crystal; space group; system; method; remark; result; expt.
VTeS2; P2/m; -; r2SCAN; -; Curie Weiss temperature 151 K; -
manganese(IV) carbonate; P21/c; -; r2SCAN+U; -; "rms displacement along one axis at 0 K (Mn) 0.037 Å; rms displacement along one axis at 0 K (C) 0.050 Å; rms displacement along one axis at 0 K (O) 0.057 Å"; -
La2IrSn; Cmcm; -; r2SCAN; -; "quadrupole coupling size (Ir) 1106 MHz; highest NQR line (Ir) 553 MHz"; -
ordered CdSn0.5Si0.5As2; I-42m; electron carriers; HSE06 with spin–orbit coupling; -; "highest power factor over relaxation time (with a coefficient of at least 100 microvolt per K, 300 K) 0.61 ×10¹⁰ W/(m K² s); highest power factor over relaxation time (with a coefficient of at least 100 microvolt per K, 600 K) 12 ×10¹⁰ W/(m K² s)"; -
VFe4Ge; C2/m; -; r2SCAN with spin–orbit coupling; -; "magnetic anisotropy constant 0.75 MJ/m³; magnetic anisotropy energy 0.069 meV per magnetic atom; magnetic anisotropy field 1.4 T; magnetic hardness parameter 0.74; bound on the energy product 339 kJ/m³"; -
Mg4IrPt3; P4/mmm; -; r2SCAN; -; "field gradient Vzz (Ir) 1.36 ×10²¹ V/m²; field gradient's asymmetry (Ir) 0.00"; -
I4/mmm Ba2SnO4(001) on Pm-3m CsPbF3(100); -; -; r2SCAN+rVV10 with HSE06 band edges; this method missed its lab check; conduction offset (film less substrate) 0.49 eV; -
Hg3(BO3)2; R-3c; -; r2SCAN+rVV10; -; "field gradient Vzz (Hg) -58.1 ×10²¹ V/m²; field gradient's asymmetry (Hg) 0.02; quadrupole coupling size (Hg) 544 MHz; highest NQR line (Hg) 272 MHz; field gradient Vzz (B) 2.56 ×10²¹ V/m²"; -
CrRu4Al3; P4/mmm; -; r2SCAN with spin–orbit coupling; -; "orbital moments (spins along c, Cr) 0.020 μB; orbital moments (spins along a, Cr) 0.002 μB"; -
CaPdAu; Imma; -; r2SCAN; -; "field gradient Vzz (Au) -30.0 ×10²¹ V/m²; field gradient's asymmetry (Au) 0.00; quadrupole coupling size (Au) 396 MHz; highest NQR line (Au) 198 MHz"; -
Co2Pt3Zn; P4/mmm; -; r2SCAN with spin–orbit coupling; -; orbital moments (spins along a, Co) 0.073 μB; -
Sr2AlWO6; I4/mmm; -; r2SCAN+U; -; "rms displacement at 298 K (Sr, c) 0.080 Å; rms displacement at 298 K (Sr, perpendicular to c) 0.076 Å; rms displacement at 298 K (Al, c) 0.057 Å; rms displacement at 298 K (Al, perpendicular to c) 0.059 Å; rms displacement at 298 K (W, c) 0.049 Å; rms displacement at 298 K (W, perpendicular to c) 0.049 Å"; -
rutile (titania); -; Nb atom occupying a Ti lattice site (Nb_Ti); r2SCAN with HSE06 band edges; further charges may be stable; "transition level above valence band (+1/0) 3.24 eV; transition level below conduction band (+1/0) 0.14 eV"; TiO2 (phase not stated): defect level below the conduction band = 0.05 eV (for Nb, donor, approximate ionization energy)
Rb4Np3PuSe8; R-3m; -; r2SCAN+rVV10 shifted to the HSE06 gap; -; "refractive index at 589 nm (across c) 2.66; refractive index at 589 nm (along c) 2.32"; -
K3OI; Pm-3m; interstitial O; r2SCAN+rVV10 with HSE06 band edges; further charges may be stable; zero phonon line (hole capture at charge -2) 2.07 eV; -
ZrRh2IrB; P4/mmm; -; r2SCAN; -; "quadrupole coupling size (B) 0.272 MHz; highest NQR line (B) 0.136 MHz"; -
Rh2IrGa4; Cmmm; -; r2SCAN; -; "field gradient Vzz (Rh) 0.43 ×10²¹ V/m²; field gradient Vzz (Ir) 12.6 ×10²¹ V/m²; field gradient's asymmetry (Ir) 0.02; quadrupole coupling size (Ir) 249 MHz; highest NQR line (Ir) 124 MHz"; -
CuGa2AsSe2; I-4m2; As-on-Se antisite defect (As_Se); DD-RSH-CAM; further charges may be stable; "transition level above valence band (0/-1) 0.72 eV; transition level below conduction band (0/-1) 0.47 eV"; -
Sc2IrPt3Sn4; P-4m2; -; r2SCAN; -; "quadrupole coupling size (Ir) 249 MHz; highest NQR line (Ir) 125 MHz"; -
WFe3Ir4; C2/m; -; r2SCAN with spin–orbit coupling; -; "orbital moments (spins along [0.29 0 1], W) -0.025 μB; orbital moments (spins along [1 0 0.20], W) 0.000 μB"; -
C2H8Cl2MnN4O2; Iba2; -; r2SCAN+rVV10; -; "rms displacement at 298 K (Mn, a) 0.135 Å; rms displacement at 298 K (Mn, b) 0.112 Å; rms displacement at 298 K (Mn, c) 0.144 Å; rms displacement at 298 K (C, a) 0.130 Å; rms displacement at 298 K (C, b) 0.119 Å; rms displacement at 298 K (C, c) 0.161 Å"; -
Sr2IrGa7; P-4m2; Ir-193 Moessbauer spectrometry; r2SCAN; -; "quadrupole splitting (Ir) -2.44 mm/s; field gradient Vzz (Ir) -15.8 ×10²¹ V/m²; field gradient's asymmetry (Ir) 0.00"; -
HfZrPt; Fmmm; -; r2SCAN; -; "field gradient Vzz (Hf) -11.0 ×10²¹ V/m²; quadrupole coupling size (Hf) 899 MHz; highest NQR line (Hf) 174 MHz"; -
TaRh2Ir; P4/mmm; -; r2SCAN; -; "field gradient Vzz (Ir) -5.90 ×10²¹ V/m²; field gradient's asymmetry (Ir) 0.00; quadrupole coupling size (Ir) 116 MHz; highest NQR line (Ir) 58.2 MHz"; -